a-Ga<sub>2</sub>O<sub>3</sub>, reaction Ga-O + NH3 → Ga-NH2 + H-O of one molecule with one Ga-O bond, product structure, from one representative bond of length 2.01 Å between the attacked Ga (bound to 6 O) and the departing O (bound to 3 Ga, at 112° and 136° to the bond); r²SCAN+rVV10 (remark: a learned potential made the glass; other bonds change too); net charge on the attacked Ga by Bader partitioning 1.92 e; Bader charge of the leaving oxygen -1.35 e; net Bader charge on the reacting molecule's N -1.36 e; QTAIM charge of the transferred H atom 0.67 e
bare Si0.5Ge0.5(100), with buckled dimers (p(2×2)), C atom (bonded to H and 2 C) of intact adsorbed acetylacetone (enol), coverage 0.82 per nm²; r²SCAN+rVV10 (remark: one random arrangement of the alloy); C-H bond distance 1.08 Å; shortest C-C bond distance 1.34 Å; length of the longest carbon–carbon bond 1.49 Å; height along the surface normal, measured from the adsorbate-free slab's topmost heavy atom 2.2 Å
aluminium nitride (AlN), (O<sub>N</sub>–Hf<sub>Al</sub>) defect complex, charge -1, spin 1/2, about Cs symmetry, nucleus: Al with 4 N at 1.86 to 1.90 Å, 3.32 Å from the atom with the most spin, mean of 2 alike; r²SCAN on HSE06 geometries (remark: the isotropic part lacks core polarization); ²⁷Al isotropic hyperfine coupling constant 28.3 MHz; axial part b of the aluminum-27 hyperfine interaction (A∥ = A<sub>iso</sub> + 2b) 1.57 MHz
ZnO(0001) (wurtzite, hydroxylated, 5.6 bridging OH/nm²), C atom (in C2H5; bonded to 2 H and C, and to Zn of the surface) of reacted GaEt3 (split into C4H10Ga (on O) and C2H5 (on Zn)), adsorbed at a surface density of 0.92 × 10¹⁴ per cm²; PBEsol ΔSCF on r²SCAN+rVV10 geometries (remark: its lab check passed, but had no case like this; the slab has an unscreened polarization field; the slab's own field lowers the top's lines by roughly 0.2 eV against the substrate's; other products may be lower); C 1s binding energy (referenced to the vacuum level of the adsorbate-free surface, calibrated to one measured line) 286.45 eV
zinc-blende InP (space group F-43m), interstitial Sn, in the lowest form on its migration path; r²SCAN (remark: a rival form or path lies close; this method missed its lab check); lowest eigenvalue of the elastic dipole tensor in charge state 0 (positive for lattice expansion) 6.9 eV; middle principal value of the elastic dipole tensor P<sub>ij</sub> at q = 0 (positive = expands the crystal) 15.8 eV; P<sub>1</sub> in the 0 charge state (elastic dipole principal values ordered P<sub>1</sub> ≥ P<sub>2</sub> ≥ P<sub>3</sub>, positive for dilatation of the crystal) 23.0 eV
m-zirconium(IV) oxide, (Si<sub>Zr</sub>–N<sub>O</sub>) defect complex, 0 charge state, spin-1/2, at the O site with 4 Zr neighbors at an average distance of 2.21 Å, near-C1 symmetry; HSE06 (remark: this charge is never the stable one); total spin-up minus spin-down population of the N atoms 0.79 electrons; total spin-up minus spin-down population of the O atoms 0.20 electrons; total spin-up minus spin-down population of the Si atoms 0.00 electrons; total spin-up minus spin-down population of the Zr atoms 0.01 electrons
cadmium(II) selenide (CdSe) (space group P6<sub>3</sub>mc), As substituting for Se at the I2 intrinsic stacking fault on (0001), charge state -1; PBEsol on rescaled r²SCAN geometries (VASP) (remark: not checked against measurements; uncertain by about 0.01 eV from the potential step across the fault); dopant segregation energy at the site closest to the fault plane, taken from the side of the polar fault with the lower dopant energy, negative values meaning segregation is favored 0.011 eV; dopant segregation energy at the most favorable site near the fault, taken from the side of the polar fault with the lower dopant energy, negative values meaning segregation is favored -0.004 eV
a-Ga-Zn-O (cation ratio Ga:Zn = 1:2), Zn atom (bonded to 4 O; 3.75 Å from the defect) at an O vacancy (charge 0; the missing O was bonded to 2 Ga and 1 Zn; nearest metals Zn at 1.5 Å, Ga at 1.9 Å, Ga at 2.4 Å, Zn at 3.2 Å and Zn at 3.4 Å); r²SCAN (remark: not checked against measurements; a learned potential made the glass; with the core hole its sign may differ); ΔE<sub>B</sub>(Zn 1s, initial state) with respect to the pristine-film Zn average 0.51 eV; initial-state Zn 1s core-level binding energy shift relative to the same atom in the defect-free structure 0.06 eV